{"formula": "Al₂PSb", "sg": "No. 160", "case": "(112̄0) surface plane, 4.1 Å thick", "xc": "LDA", "remark": "doubtful: it includes the strain energy of another functional's geometry", "γ_surf [J/m^2]": 0.62}